Computed values

We ran MACE-MPA-0 (machine-learned potential) on Fe₅Co₂Pd₂Ni (Amm2) (uniaxial strain ε = -1% along [100]) and found that its energy relative to the unstrained cell is 0.400 meV/atom and its uniaxial stress, positive in tension is -1.024 GPa.
We ran MACE-MPA-0 (machine-learned potential) on HfCo₃Al₂ (P6/mmm) and found that its formation energy is -0.32 eV/atom.
We ran DFT (PBE) on Fe4AsP (P21/m) (spins ferromagnetic) and found that its net magnetic moment is 0.99 μB/atom.
We ran SevenNet-0 (machine-learned potential) on MnPtAgPb (F4̄3m) and found that its volume is 18.9 Å³/atom.
When GaAl2N3 (P3m1) is calculated with PET-OMAD-S (machine-learned potential), the formation energy is -1.18 eV/atom.
When AlPS₄ (I222) ((001)-plane biaxial strain: +2.4%) is calculated with GW (G0W0@PBE), the calculated band gap is 4.24 eV.
We ran DFT (r2SCAN) on BaSbPO₂ (P4/mmm) and found that its density of states within about 0.2 eV of the Fermi level is 0.449 states/eV per atom, its shear modulus (Hill average) is 58.78 GPa, its Young's modulus (Hill average) is 145.6 GPa, its elastic constant C11 is 191.7 GPa, its elastic constant C12 is 84.96 GPa and its elastic constant C13 is 25.75 GPa.
We ran DFT (PBEsol) on NbW₃S₈ (P6̄m2) (uniaxial strain ε = -1% along [0001]) and found that its density of states within about 0.4 eV of the Fermi level is 0.186 states/eV per atom.
When Ta₇TiC₈ (Pmmm) is calculated with DFT (PBE), the formation energy is -0.71 eV/atom.
We ran DFT (PBE) on GeScSbS4 (I-4m2) and found that its formation energy is -0.74 eV/atom.
We ran DFT (PBE) on Pd₃Co₅Si₈ (Cm) (uniaxial ε_[100] = +3%, ε⊥ = 0) and found that its calculated band gap is 0.00 eV.
We ran DFT (PBEsol) on ScAl₂GaO₆ (R3) and found that its formation energy is -2.91 eV/atom.